DFT results

Task: estimate the r2SCAN+rVV10 result for RbBi2IF6 (Imm2).
Answer: formation enthalpy -2.42 eV/atom

Task: estimate the PBE0 result for CoScF6 (R-3).
Answer: formation enthalpy -3.22 eV/atom

Q: What does r2SCAN meta-GGA give for LuNi4B (P6/mmm)?
A: The formation enthalpy is -0.48 eV/atom.

Q: What does DFT (PBE) give for Fe2O3 (C2/c)?
A: The formation enthalpy is -1.26 eV/atom.
When Fe2O3 (α, R-3c) is measured, the formation enthalpy is -821.3 kJ/mol (298 K).

Q: What does r2SCAN+rVV10 give for KAc2CuSe4 (I-42d)?
A: The formation enthalpy is -1.80 eV/atom.

Q: What does r2SCAN meta-GGA give for YNiPb (Pnma)?
A: The formation enthalpy is -0.50 eV/atom.

Q: What does r2SCAN+rVV10 give for Ba2SrI6 (P-3)?
A: The formation enthalpy is -2.04 eV/atom.

Task: estimate the r2SCAN0 result for Li2CO3 (Cm).
Answer: formation enthalpy -2.03 eV/atom
When Li2CO3 (C2/c) is measured, the formation enthalpy is -1215.9 kJ/mol, or -2.1003 eV/atom (298 K).